Fe2CoNi5 (Pmmm) / SevenNet-0 (machine-learned potential) (remark: without LO-TO splitting) / top zone-centre optical mode 281 cm-1
monoclinic Y2HfTiO7 (Cm) / DFT (PBE) (remark: without LO-TO splitting) / top zone-centre optical mode 815 cm-1
monoclinic IrPdNi2Si2Ge2 (Pm), -0.75% biaxial strain in the (001) plane / DFT (PBEsol) / D(E) averaged from about 0.2 eV below to about 0.2 eV above EF 0.304 states/eV per atom / E(ε) − E(0) 1.307 meV atom⁻¹ / mean biaxial stress (tension positive) -2.057 GPa
orthorhombic HfCrN2 (Imm2) / PET-OMat-S (machine-learned potential) / min. optical phonon freq. at Γ (imag. as negative) 92.14 cm-1
SnGeO4 (P-421m) / AM05 / enthalpy of formation -1.59 eV per atom
monoclinic CuC5N3H4S (P2_1), +1% biaxial strain in the (001) plane, other dimensions held / PBE+D3(BJ) / ⟨dNN⟩ 1.235 Å / minimum first-shell distance around Cu 1.888 Å / maximum first-shell bond length around copper 1.993 Å
ZrTiCr4 (P-3m1) / DFT (PBE) / enthalpy of formation -0.04 eV per atom
Mn3FeNi4 (P4/mmm) / PET-OMat-S (machine-learned potential) (remark: without LO-TO splitting) / top zone-centre optical mode 256 cm-1
PtCo2NiSi4 (Pm) / r2SCAN meta-GGA / cell volume per atom 12.5 A^3/atom
tetragonal ordered ZnS0.5Se0.5 (P-4m2), P-4m2 order with 67% unlike pairs / DFT (PBEsol) / a-axis length 3.889 Å / c 10.99 Å / density 4.830 g/cc / ⟨dNN⟩ 2.360 Å
trigonal TiTaSe4 (P-3m1) / rev-vdW-DF2 / enthalpy of formation -0.97 eV per atom
trigonal MgZn2Te3 (P3m1) / DFT (PBEsol) / calculated VBM–CBM gap 1.30 eV